orthorhombic VCr2Si6 in No. 21 was studied in PBE, where its formation energy equals -0.39 eV/atom.

Within HSE06, TlAgCu2S2 in C2/m is found to have a computed least direct gap of 1.12 eV.

orthorhombic rubidium tin tribromide in No. 33 was studied in an optimally tuned hybrid (PBE-based, with a spin-orbit correction), where its computed excess of the least direct gap over the band gap, by the optimally tuned hybrid equals 0.00 eV.

Within r2SCAN, BaCr2P2 in I4/mmm is found to have a magnetic moment of 0.00 μB/atom.

tetragonal CoMnMoO6 in No. 113 was studied in r2SCAN+rVV10, where its density equals 5.63 g/cm³, its energy above competing phases equals 49 meV/atom, its cohesive energy equals 5.40 eV/atom and its states at Fermi level equals 0.13 per eV per atom.

Within HSE06, K4HgP2 in R-3m is found to have a computed least direct gap of 1.77 eV.

Within r2SCAN+U, trigonal LaCrTeO6 in No. 163 is found to have a volume of 13.4 Å³/atom.

Within HSE06, rhombohedral barium fluorogermanate in No. 148 is found to have a magnetic moment of 0.00 μB/atom.

rhombohedral Ba3Ir2O9 in No. 166 was studied in r2SCAN+rVV10, where its volume equals 13.8 Å³/atom.

orthorhombic MgPtIn2 in No. 63 was studied in r2SCAN, where its magnetic moment equals 0.00 μB/atom.

Within r2SCAN, RbNbMo2Te3 in P21/m is found to have a magnetic moment of 0.00 μB/atom.

Within r2SCAN, orthorhombic silver copper selenide in No. 19 is found to have a formation energy of -0.10 eV/atom.